Simulation summary

Formula & System & Method & Zero-point energy correction to the activation energy from the adsorbed state [eV] & ZPE correction to the transition state energy, referenced to the separated reactants [eV] & Change in the pre-reaction adsorption energy on including ZPE [eV] & Difference in zero-point energy between the separated products and the separated reactants (products minus reactants) [eV] \\
\hline
Si(100)-2×1 with both atoms of every dimer capped by a single H & reaction Si-H* + Ti(NMe2)4 → Si-Ti(NMe2)3* + HNMe2 (ligand exchange on a hydrogen-ended surface), surface supercell of 1.18 nm² & r²SCAN+rVV10 & -0.03 & -0.02 & 0.01 & 0.10 \\